## hexagonal LaZnGa (space group P6_3/mmc)
DFT (r2SCAN) results
magnetic moment: 0.00 Bohr magnetons per atom

## La2MoN3 (space group C2/m)
DFT (r2SCAN) results
magnetic moment: 0.00 Bohr magnetons per atom